First-principles data

Task: estimate the rev-vdW-DF2//r2SCAN+rVV10 result for the etch step (*O)3SiF + HF(g) + iPrOH(g) → (*O)2SiF2 + *OH + CH3(CH(CH3)(OH))(g) (HF breaking the Si-O back bond, with iPrOH as the proton's relay) on OH-terminated SiO₂(101) (α-cristobalite, single silanols, 4.9 OH nm⁻²) (simulation box with 1.63 nm² in-plane area) (remark: r2SCAN+rVV10 missed its lab check on barriers; a better way to the gas may need less; a higher saddle may lie on the way; a lower path may exist).
Answer: overall activation energy (maximum energy rise from any state to any later state, desorption included) 1.53 eV

Task: estimate the r2SCAN+rVV10 result for Y-doped monoclinic ZrO₂ (P21/c) with Y on 6.25% of cation sites and charge-compensating vacancies on 1.56% of O sites (epitaxially strained to the (001) plane of the polar phase at +3% biaxial strain, in its own lowest-energy orientation, single Zr₃₀Y₂O₆₃ SQS).
Answer: Q_Bader(Y), mean 2.25 e, Q_Bader(Zr), mean 2.68 e and Q_Bader(O), mean -1.35 e

Q: What does r2SCAN-D4//rev-vdW-DF2 give for solid Rh(C13H19)(cod) (C13H19 has SMILES C=C(C)[CH-]C1=CCC2CC1C2(C)C) (molecular crystal, space group P21, 4 formula units per primitive cell, hypothetical packing copied from the Ir analogue) (remark: the same calculation in rev-vdW-DF2 missed its lab check on differences between like compounds)?
A: The sublimation energy excluding zero-point and thermal contributions is 107.9 kJ mol⁻¹, the heat of sublimation at 298 K (approximated as static energy − 2RT) is 103.0 kJ mol⁻¹ and the ΔE_disp (D4 part of the static sublimation energy) is 81.3 kJ mol⁻¹.

Q: What does r2SCAN-D4//ωB97X-D3(BJ) give for the gas-phase dissociation Mo(OMe)3 → Mo(OMe)2 + OCH3 (remark: not checked against measurements; a ground state's spin is unsure)?
A: The bond dissociation energy (BDE) at 0 K is 4.21 eV.